hexagonal Mg(0001)/L21 Co₂FeSi(110) | r2SCAN+rVV10 | W_sep 2.37 J/m2 | smallest cross-interface atomic separation 2.50 Å | Φ(Mg) − Φ(Co₂FeSi) -1.03 eV
NiAl(110)/Ta-terminated ε-Fe2N-structured Ta₂N(101̄1) | r2SCAN+rVV10 | W_sep 4.04 J/m2 | W_ad (capped at 2γ_metal) 4.00 J/m2 | contact angle 0 ° | interlayer distance at the interface 1.70 Å
tetragonal Ba₂TiSi₂O₈(110)/orthorhombic YCuS₂(100) | r2SCAN+rVV10 | W_sep 1.07 J/m2 | smallest cross-interface atomic separation 2.14 Å | interface dipole barrier -1.12 eV
Fm-3m Pd(100) on F-43m ZnTe(100) | r2SCAN+rVV10 (remark: this method failed a lab check: work of separation) | W_sep 2.45 J/m2
hexagonal PtSn(101̄1)/tetragonal InGaSb₂(001) [zincblende (100)] | r2SCAN+rVV10 (remark: this method failed a lab check: work of separation) | W_sep 1.87 J/m2
Pt(111)/A-type sesquioxide-structured La₂O₃(0001) | r2SCAN+rVV10 (remark: this method failed a lab check: a work of adhesion's change between two substrates) | W_sep 1.39 J/m2 | W_ad (capped at 2γ_metal) 1.39 J/m2 | contact angle 110 °
R-3c ZnCO3(10-14) on I-42d CuBS2(110) | r2SCAN+rVV10 | W_sep 0.519 J/m2 | smallest cross-interface atomic separation 1.45 Å | interface dipole barrier -0.0899 eV
P63/mmc MnTe(10-12) on Ima2 Ca2Al2O5(110) | r2SCAN+rVV10 | W_sep 1.05 J/m2 | smallest cross-interface atomic separation 1.92 Å | interface dipole barrier 0.969 eV
cubic InAs(110)/ilmenite-type CaSnO₃(011̄2) | r2SCAN+rVV10 | W_sep 0.665 J/m2 | smallest cross-interface atomic separation 2.19 Å | interface dipole barrier 0.897 eV
monoclinic TiO(201̄)/fcc Cu(111), coincidence cell 2 | r2SCAN+rVV10 | W_sep 2.35 J/m2 | smallest cross-interface atomic separation 2.35 Å | Φ(TiO) − Φ(Cu) -2.20 eV
Pm-3m Ca3SnO(110) on F-43m AlAs(110) | r2SCAN+rVV10 | W_sep 0.909 J/m2 | smallest cross-interface atomic separation 2.71 Å | interface dipole barrier -1.98 eV
tetragonal Sn(101)/cubic YIr₂(110) | r2SCAN+rVV10 | W_sep 3.32 J/m2 | smallest cross-interface atomic separation 2.64 Å | Φ(Sn) − Φ(YIr₂) -0.483 eV
cubic Nb₃Sn(100)/hexagonal BaAg₅(112̄1) | r2SCAN+rVV10 | W_sep 2.27 J/m2 | smallest cross-interface atomic separation 2.85 Å | Φ(Nb₃Sn) − Φ(BaAg₅) 0.881 eV
NaCl-type NdS(100)/tetragonal SnO₂(110) | r2SCAN+rVV10 (remark: this method failed a lab check: work of separation) | W_sep 2.14 J/m2
tetragonal InGaP₂(112) [zincblende (110)]/hexagonal LaSeF(101̄2) | r2SCAN+rVV10 | W_sep 0.899 J/m2 | smallest cross-interface atomic separation 2.64 Å | interface dipole barrier 1.36 eV
rhombohedral Zr₃O(0001)/rhombohedral GeSb₂Te₄(0001) | r2SCAN+rVV10 (remark: this method failed a lab check: work of separation) | W_sep 2.23 J/m2
cubic InAs(110)/monoclinic As₂Te₃(201) | r2SCAN+rVV10 | W_sep 0.293 J/m2 | smallest cross-interface atomic separation 3.03 Å | interface dipole barrier 0.340 eV
Pnma Co2Si(100) on P-6m2 WC(10-11) | r2SCAN+rVV10 | W_sep 5.47 J/m2 | smallest cross-interface atomic separation 1.85 Å | Φ(Co₂Si) − Φ(WC) 0.276 eV
orthorhombic W₂C(010)/orthorhombic SrSi₆N₈(010) | r2SCAN+rVV10 (remark: this method failed a lab check: work of separation) | W_sep 2.97 J/m2
cubic ScPt₃(110)/α-W(111), coincidence cell 4 | r2SCAN+rVV10 | W_sep 5.61 J/m2 | smallest cross-interface atomic separation 2.56 Å | Φ(ScPt₃) − Φ(W) 0.635 eV
rhombohedral Ni₃S₂(101̄1)/tetragonal Hf₃Te₂(001) | r2SCAN+rVV10 | W_sep 0.484 J/m2 | smallest cross-interface atomic separation 2.94 Å | Φ(Ni₃S₂) − Φ(Hf₃Te₂) 0.589 eV
Fm-3m ThSe(100) on P4/mcc TaTe4(100) | r2SCAN+rVV10 | W_sep 1.13 J/m2 | smallest cross-interface atomic separation 3.15 Å | Φ(ThSe) − Φ(TaTe₄) -2.18 eV
Fm-3m CoSi2(111) on I-42d AgGaTe2(101) | r2SCAN+rVV10 (remark: this method failed a lab check: work of separation) | W_sep 1.14 J/m2
α-Al(111)/monoclinic ScNbO₄(110) | r2SCAN+rVV10 (remark: this method failed a lab check: work of separation) | W_sep 0.867 J/m2
cubic CoAl₂O₄(100)/tetragonal BaTiO₃(100) | r2SCAN+rVV10 | W_sep 2.17 J/m2 | smallest cross-interface atomic separation 1.76 Å | interface dipole barrier -0.0441 eV
P63/mmc Ti3Al(0001) on Cmcm CrB(021) | r2SCAN+rVV10 | W_sep 7.20 J/m2 | smallest cross-interface atomic separation 2.18 Å | Φ(Ti₃Al) − Φ(CrB) -1.01 eV
P4/nmm TaMoN(001) on Fm-3m Ca(100) | r2SCAN+rVV10 | W_sep 1.26 J/m2 | smallest cross-interface atomic separation 2.40 Å | Φ(TaMoN) − Φ(Ca) -0.0281 eV
orthorhombic Sb₂Se₃(101)/monoclinic ZnAs₂(100) | r2SCAN+rVV10 | W_sep 0.428 J/m2 | smallest cross-interface atomic separation 2.49 Å | interface dipole barrier 0.255 eV
rhombohedral KNdS₂(101̄4)/cubic BaSnO₃(110) | r2SCAN+rVV10 | W_sep 0.842 J/m2 | smallest cross-interface atomic separation 2.37 Å | interface dipole barrier -0.0571 eV
loellingite FeAs₂(010)/tetragonal Zr₃GeO₈(101) | r2SCAN+rVV10 | W_sep 0.887 J/m2 | smallest cross-interface atomic separation 1.83 Å | interface dipole barrier 0.876 eV
fcc Cu(110)/tetragonal GeO₂(110) | r2SCAN+rVV10 (remark: this method failed a lab check: work of separation) | W_sep 1.44 J/m2
R32 Ni3S2(21-31) on P63/mcm Ti5Si3(10-10) | r2SCAN+rVV10 | W_sep 3.42 J/m2 | smallest cross-interface atomic separation 2.23 Å | Φ(Ni₃S₂) − Φ(Ti₅Si₃) 1.68 eV